Computed values

Bi2O2Te0.375Se0.625 in I4/mmm, random alloy by DFT-r2SCAN → formation enthalpy -1.0 eV per atom
orthorhombic plutonium telluride (PuTe3) in Cmcm by r2SCAN+rVV10 → formation enthalpy -1.0 eV per atom
Sn0.619Hf0.381O2 in P42/mnm, random alloy by DFT-r2SCAN → formation enthalpy -2.6 eV per atom
trigonal MgSr2BaSi2O8 in P-3m1 by DFT-r2SCAN → formation enthalpy -3.3 eV per atom
rhombohedral palladium telluride (Pd2Te3) in R-3m by r2SCAN+rVV10 → formation enthalpy -0.3 eV per atom
arsenopyrite iron arsenic sulfide by DFT-r2SCAN → formation enthalpy -0.4 eV per atom
TlScP2S7 in C2 by r2SCAN+rVV10 → formation enthalpy -0.8 eV per atom
SnTe0.733As0.267 in Fm-3m, random alloy by r2SCAN+rVV10 → formation enthalpy -0.2 eV per atom
CoNiB in I4/mcm, random alloy by DFT-r2SCAN → formation enthalpy -0.2 eV per atom
ZnIn2Se3Te in I-4, random alloy by r2SCAN+rVV10 → formation enthalpy -0.7 eV per atom
Ba0.762Ca2.238SnO in Pm-3m, random alloy by r2SCAN+rVV10 → formation enthalpy -1.7 eV per atom
Al3BiC3 in R-3m, random alloy by DFT-r2SCAN (remark: The cell didn't keep the structure that is given, since its atoms moved up to 1.6 Å from their sites, so its values are those of a distorted form) → formation enthalpy 0.4 eV per atom